Computed values

| Compound | Symmetry | Case | Method | Remark | Result |
|---|---|---|---|---|---|
| ZnIn2S4 | - | Bi substituting for Zn in a sheet, under +1.2% of biaxial strain in its plane, 1 in 4 | r2SCAN+rVV10 | doubtful | work function 3.66 eV |
| TaMoS4 | P-3m1, No. 164 | chromium on the tantalum site, 1-in-6 replacement | PBE+D3(BJ) | - | density of states within about 0.4 eV of the Fermi level 0.276 states/eV per atom; spin polarisation near the Fermi level -19.44 %; net spin moment of the cell 1.954 μB; largest spin moment on one atom 1.473 μB |
| W9Ga2Si16 | P1, No. 1 | long dopant–dopant distance | LDA | doubtful: it includes the strain energy of another functional's geometry | interaction energy of the pair (negative for attraction) 0.152 eV |
| ThReB4 | Cmmm, No. 65 | (010) slab, 4.8 Å thick layer | PBEsol | - | work function 3.30 eV |
| TaNbW2S7O | Cm | - | PET-MAD-S 1.6 (machine-learned potential) | doubtful: the cell and its end members may not have kept one structure | energy of mixing from TaNbW2O8 and TaNbW2S8 in the Cmm2 structure 57.23 meV/atom |
| SnGeS2 | Pmc21 | sheet, 3 layers | LDA | - | electron effective mass 0.55 electron masses |
| phosphorus | - | substitutional antimony dopant in a sheet, doped with 3.12% antimony | r2SCAN | doubtful | ionization energy 6.35 eV |
| HfPtSe4 | P-3m1, No. 164 | antimony on the selenium site (next to 3 Pt), doped with 25% antimony | rev-vdW-DF2 | - | density of states within about 0.4 eV of the Fermi level 0.454 states/eV per atom |
| PZT 50/50 | P4mm, No. 99 | neutral zirconium antisite on the lead site (site 2 of 2), 30-site supercell | PBEsol | - | mean outward shift of the defect site's first shell of neighbours -0.094 Å; largest shift of a host atom 0.663 Å |
| InGa2N3 | Cmc21 | (100) surface, 10.0 Å film | PBE | - | electron affinity 4.90 eV |
| tantala | Pbam, No. 55 | neutral oxygen vacancy (site 3 of 3), supercell size: 28 atoms, chemical potential limit: O-rich | PBE | - | formation energy 6.11 eV |
| MoWO6 | P4mm | - | r2SCAN0 | - | calculated band gap 2.17 eV |
| Ga2TeSe | P3m1, No. 156 | - | MACE-MPA-0+D3(BJ) (machine-learned potential) | - | volume 26.9 Å³ per atom |
| NbSi | Fm-3m | - | PET-OMAD-S (machine-learned potential) | - | volume 16.6 Å³ per atom |
| W4S5Se3 | P3m1, No. 156 | niobium on the tungsten site (site 4 of 4), 1-in-12 replacement | PBE+D3(BJ) | doubtful | net spin moment of the cell 0.202 μB; largest spin moment on one atom 0.037 μB |
| 1T-SnSe2 | P-3m1 | Cl substituting for Se, 1 in 18 | r2SCAN+D3(BJ) | - | lattice constant a 3.829 Å; lattice constant c 6.236 Å; mean distance from the doped site to its 3 nearest neighbours 2.819 Å; change in volume per atom 0.575 % |